With transition-state theory on optB88-vdW//r²SCAN+rVV10 (no better than guessing on published processes), we obtain for the initial uptake of tricarbonyl(trimethylenemethane)ruthenium with no inhibitor on wurtzite CoO(0001) with 5.7 bridging OH per nm² (a model of cobalt's native oxide) versus amorphous SiO2 with 4.1 OH per nm² (precursor at 10 Pa) (remark: r2SCAN+rVV10 missed its lab check on sticking probabilities; first steps on ideal surfaces, not a film's selectivity; one patch of a glass that a learned potential made; the limits are for a further step that takes 1 s or no time; the reference surface relaxed to a lower form; the slab has a lower form; this approach missed its lab check on selectivity; this method nearly closes the oxide's gap; uptake on oxidised Co is rough) a lower end of the estimated range of log10 of the oxidised Co versus SiO₂ uptake-rate ratio at 150 °C of -6.3, a lower end of the estimated range of log10 of the oxidised Co versus SiO₂ uptake-rate ratio at 250 °C of -4.4, a lower end of the estimated range of log10 of the oxidised Co versus SiO₂ uptake-rate ratio at 350 °C of -3.0, a log10 of the oxidized-Co/SiO₂ uptake rate ratio, upper limit, at 150 °C of -2.9, a log10 of the oxidized-Co/SiO₂ uptake rate ratio, upper limit, at 250 °C of -0.1 and a log10 of the oxidized-Co/SiO₂ uptake rate ratio, upper limit, at 350 °C of 2.2.